{"formula": "TiNbSi2As2", "sg": "No. 99", "xc": "DFT-r2SCAN", "Ti-3d N(EF) per eV per Ti atom": 0.63, "Nb-4d N(EF) per eV per Nb atom": 0.53, "Si-3p N(EF) per eV per Si atom": 0.10, "As-4s N(EF) per eV per As atom": 0.020, "As-4p N(EF) per eV per As atom": 0.16}